Simulation summary

K2EuIO6 in Fm-3m
functional: r²SCAN
calculated direct gap E<sub>g</sub>^dir: 0.39 eV

tetragonal LiAuCl<sub>2</sub> in #132
functional: HSE
calculated direct gap E<sub>g</sub>^dir: 3.81 eV

bismite (Bi<sub>2</sub>O<sub>3</sub>)
functional: GGA-PBE
calculated direct gap E<sub>g</sub>^dir: 2.12 eV
experimental value: Bi2O3 (β, tetragonal, P-421c): band gap = 2.58 eV

tetragonal NaLaTa<sub>2</sub>O<sub>7</sub> in #119
functional: HSE
calculated direct gap E<sub>g</sub>^dir: 4.13 eV
volumetric mass density: 6.53 g/cm^3
decomposition energy (negative if stable): 45 meV atom⁻¹